Formula & Case & Functional & Remark & Result \\
\hline
coincidence interface of NiAl(110) with Al-terminated α-Al2O3(0001) & matched at 8:5 surface cells, rotated by 0°, Al2O3 strained by -1.8% and -3.7% & PBEsol & the same calculation in r2SCAN missed its lab check; an idealized interface; the partner is strained, as a thick film wouldn't be; a lower structure may exist; the conductor's atoms have changed the termination & W$_{ad}$ 2.06 J/m2 \\
bcc Mo(110) / C54 TiSi2(001) junction & listed from the bottom up, matched at 11:4 surface cells, strained by up to 2%, each crystal's close-packed rows turned from the last one's by 12°, with a the shortest axis and c the longest & r²SCAN & this method missed its lab check; an idealized interface & W$_{adh}$, TiSi$_2$ on Mo 4.10 J/m2 \\
hcp Ru(0001) / Pmmn Cu3Al(100) junction & listed from the bottom up, matched at 4:1 surface cells, strained by up to 2.6%, close-packed rows parallel & PBEsol & the same calculation in r2SCAN missed its lab check; an idealized interface & W$_{adh}$, Cu$_3$Al on Ru 4.18 J/m2 \\
the bcc Mo(110) / 7 atomic planes of Ti-terminated rock-salt TiN(111) / bcc Mo(110) junction & listed from the bottom up, matched at 10:9:10 surface cells, strained by up to 0.9%, close-packed rows parallel & PBEsol & the same calculation in r2SCAN missed its lab check; an idealized interface & adhesion strength as work of adhesion, TiN to overlying Mo 5.21 J/m2 \\
D513 Ni2Al3(11-20) / 7 atomic planes of N-terminated rock-salt TiN(111) / D513 Ni2Al3(11-20) junction & listed from the bottom up, matched at 3:14:3 surface cells, strained by up to 4.1%, each crystal's close-packed rows turned from the last one's by 17° then 17° & r²SCAN & this method missed its lab check; an idealized interface; it has moments that may be an artifact; a lower structure may exist & work of adhesion, TiN and upper Ni$_2$Al$_3$ 3.47 J/m2 \\
rock-salt TiN(001) / CsCl-type RuAl(110) junction & listed from the bottom up, matched at 4:3 surface cells, strained by up to 2.9%, each crystal's close-packed rows turned from the last one's by 11° & r²SCAN & this method missed its lab check; an idealized interface; it has moments that may be an artifact & work of adhesion of RuAl on TiN 2.18 J/m2 \\
Ir(111) under a methylated silica monolayer that faces it with 4 methyl groups per Si8O12 cell & a model of a low-k dielectric & rev-vdW-DF2 & not checked against measurements; an idealized interface & W$_{ad}$ 0.161 J/m2 \\
hcp Ru(0001) (bottom) / HfAl(001) in the CrB structure (top) & listed from the bottom up, matched at 8:3 surface cells, strained by up to 2%, close-packed rows parallel & RPBE & the same calculation in r2SCAN missed its lab check; an idealized interface & W$_{adh}$, HfAl on Ru 3.63 J/m2 \\
bcc-Mo(110)/B20-RhSi(001) heterointerface & listed from the bottom up, matched at 6:2 surface cells, strained by up to 2.5%, each crystal's close-packed rows turned from the last one's by 13° & PBEsol & the same calculation in r2SCAN missed its lab check; an idealized interface & W$_{adh}$, RhSi on Mo 3.81 J/m2 \\
hcp Ru(0001) / 7 atomic planes of hcp Ti(0001) / hcp Ru(0001) junction & listed from the bottom up, matched at 16:13:16 surface cells, strained by up to 1.5%, each crystal's close-packed rows turned from the last one's by 14° then 14° & r²SCAN & this method missed its lab check; an idealized interface & W$_{ad}$ of the Ti/upper Ru interface 5.03 J/m2 \\
W2N (fcc metal with ordered N in half of its octahedral holes)(001) / fcc Cu(111) junction & listed from the bottom up, matched at 3:10 surface cells, strained by up to 1.1%, each crystal's close-packed rows turned from the last one's by 14° & PBEsol & the same calculation in r2SCAN missed its lab check; an idealized interface & adhesion energy of copper on W$_2$N 3.00 J/m2 \\
the fcc Rh(111) / CsCl-type NiAl(110) junction & listed from the bottom up, matched at 13:7 surface cells, strained by up to 0.8%, close-packed rows parallel & r²SCAN & this method missed its lab check; an idealized interface; it has moments that may be an artifact & W$_{adh}$, NiAl on Rh 4.13 J/m2 \\
hcp Ti(0001) / Al-terminated θ-CuAl2(110) junction & listed from the bottom up, matched at 3:1 surface cells, strained by up to 3%, close-packed rows parallel & r²SCAN & this method missed its lab check; an idealized interface & W$_{adh}$, CuAl$_2$ on Ti 3.44 J/m2 \\
N-terminated rock-salt TiN(111) / C54 TiSi2(001) junction & listed from the bottom up, matched at 7:3 surface cells, strained by up to 2.3%, each crystal's close-packed rows turned from the last one's by 18°, with a the shortest axis and c the longest & PBEsol & the same calculation in r2SCAN missed its lab check; an idealized interface; a lower structure may exist & work of adhesion of TiSi$_2$ on TiN 3.16 J/m2 \\
HCP Ru(0001)–FCC Ir(111) contact & listed from the bottom up, strained by up to 0.3%, each crystal's close-packed rows turned from the last one's by 22° & PBEsol & the same calculation in r2SCAN missed its lab check; an idealized interface & work of adhesion between lower ruthenium and upper iridium 5.06 J/m2 \\
junction formed by inserting 4 atomic layers of (110)-oriented bcc tantalum between two (110) faces of bcc molybdenum & listed from the bottom up, strained by up to 3.1%, close-packed rows parallel & PBEsol & the same calculation in r2SCAN missed its lab check; an idealized interface & W$_{ad}$ of the Ta/upper Mo interface 6.12 J/m2 \\
coincidence interface of C54 TiSi2(001) with Ru(0001) & matched at 1:3 surface cells, rotated by 29.9°, Ru strained by 2% and 1.4%, with a the shortest axis and c the longest & RPBE & the same calculation in r2SCAN missed its lab check; an idealized interface & W$_{ad}$ 4.20 J/m2 \\
coincidence interface of Si-terminated CoSi2(111) with N-terminated wurtzite AlN(000-1) & matched at 9:13 surface cells, rotated by 13.9°, AlN strained by 0.7% and 0.7% & r2SCAN+rVV10 & the same calculation in r2SCAN missed its lab check; an idealized interface; depends a little on the partner's thickness & W$_{ad}$ 3.73 J/m2 \\
7 atomic layers of Ta-terminated rocksalt TaN(111) between Os$_2$Al$_3$-type Ru$_2$Al$_3$(110) leads & listed from the bottom up, matched at 4:15:4 surface cells, strained by up to 3.2%, each crystal's close-packed rows turned from the last one's by 11° then 11° & r²SCAN & this method missed its lab check; an idealized interface & work of adhesion, TaN and upper Ru$_2$Al$_3$ 4.62 J/m2 \\
Cu (fcc)/HfSi$_2$ (C49) interface in the (111)/(001) orientation & listed from the bottom up, matched at 19:4 surface cells, strained by up to 1.9%, each crystal's close-packed rows turned from the last one's by 1° & PBEsol & the same calculation in r2SCAN missed its lab check; an idealized interface & W$_{adh}$, HfSi$_2$ on Cu 2.60 J/m2 \\
bcc Mo(110) / R-3m CaSi2(11-20) junction & listed from the bottom up, matched at 10:1 surface cells, strained by up to 1.4%, each crystal's close-packed rows turned from the last one's by 1° & PBEsol & the same calculation in r2SCAN missed its lab check; an idealized interface & W$_{adh}$, CaSi$_2$ on Mo 2.95 J/m2 \\
bcc Mo(110) / 7 atomic planes of Ta-terminated rock-salt TaN(111) / fcc Cu(111) junction & listed from the bottom up, matched at 10:9:12 surface cells, strained by up to 3.8%, each crystal's close-packed rows turned from the last one's by 0° then 29° & r²SCAN & this method missed its lab check; an idealized interface; a lower structure may exist & interfacial work of adhesion between TaN and the underlying Mo 6.00 J/m2; adhesion strength as work of adhesion, TaN to overlying Cu 3.97 J/m2 \\
C54 TiSi2(001) / 3 atomic planes of N-terminated rock-salt TiN(111) / bcc Mo(110) junction & listed from the bottom up, matched at 7:18:20 surface cells, strained by up to 3.1%, each crystal's close-packed rows turned from the last one's by 15° then 0°, with a the shortest axis and c the longest & PBEsol & the same calculation in r2SCAN missed its lab check; an idealized interface & work of adhesion (between the lower TiSi2 and the TiN) 3.27 J/m²; adhesion strength as work of adhesion, TiN to overlying Mo 5.42 J/m2 \\
bcc Mo(110) / AlAu2-terminated P21/m AuAl(101) junction & listed from the bottom up, matched at 13:3 surface cells, strained by up to 1.7%, each crystal's close-packed rows turned from the last one's by 6° & r²SCAN & this method missed its lab check; an idealized interface; a lower structure may exist & W$_{adh}$, AuAl on Mo 2.99 J/m2 \\